| formula | system | theory | remark | result |
|---|---|---|---|---|
| (101)-oriented alpha-cristobalite SiO2 with 4.9 Q3 Si-OH surface sites per nm² | band of the antisymmetric C-H stretch of CH3 bonded to N (the higher in wavenumber of 2 such; one mode per cell) at the reacting site after the step O-Hf(C5H5)(NMe2)2* → O-HfH(C5H5)(NMe2)* + MeN=CH2 (earlier: HfCp(NMe2)3 binds at O-H and loses NMe2 as HNMe2), computational cell 1.6 nm² in area | r2SCAN+rVV10 | the product may have lower forms | average bond length for the stretching mode 1.091 Å; bond-projected interatomic force constant in Cartesian coordinates 30.1 eV/Å² |
| otherwise H-terminated Si(001)-2×1 | band of the antisymmetric B-H stretch of BH2 bonded to Ge and Si (one mode per cell) at the reacting site after the step B2H6(g) → BH3* + BH3(g) (at the two atoms of one dimer (bare Si and bare Ge)), computational cell 2.4 nm² in area | GGA-PBEsol | the product may have lower forms | average bond length for the stretching mode 1.208 Å |